Simulation summary

Calculations on Cu3Ag6In2 (C2/m) with DFT-PBEsol yield a lowest optical-branch frequency at the BZ center (negative for an imaginary mode) of 45.40 cm⁻¹.
Calculations on C18H14O2Se2 (#2) (external pressure of 1 GPa) with rVV10 yield a lowest optical-branch frequency at the BZ center (negative for an imaginary mode) of 49.75 cm⁻¹.
Calculations on Eu4PdCuZn2 (#187) with rVV10 yield a lowest optical-branch frequency at the BZ center (negative for an imaginary mode) of 24.95 cm⁻¹.
Calculations on Ga3Al2N2Sb3 (#119) with MACE-MPA-0 (machine-learned potential) (remark: doubtful: it relaxed to a cell whose proportions differ from the given one's by over 8%) yield a lowest optical-branch frequency at the BZ center (negative for an imaginary mode) of 23.77 cm⁻¹.
With PET-MAD-S 1.6 (machine-learned potential), we obtain for Sr4Hg3Ga (#25) a lowest optical-branch frequency at the BZ center (negative for an imaginary mode) of 33.77 cm⁻¹.
With MACE-MPA-0 (machine-learned potential), we obtain for CaCoGa6 (#123) a lowest optical-branch frequency at the BZ center (negative for an imaginary mode) of 57.48 cm⁻¹.
With PET-OMat-S (machine-learned potential), we obtain for Ti3Mo3CN2 (P31m) a lowest optical-branch frequency at the BZ center (negative for an imaginary mode) of 170.9 cm⁻¹.
With DFT-PBEsol, we obtain for MgHfTiAg (#99) a lowest optical-branch frequency at the BZ center (negative for an imaginary mode) of 97.04 cm⁻¹, a spectral reflectance at 589 nm of 60.52 %, a real refractive index (589 nm) of 3.018, a k at 589 nm of 3.800, a real refractive index (193 nm) of 0.917 and a k at 193 nm of 2.045.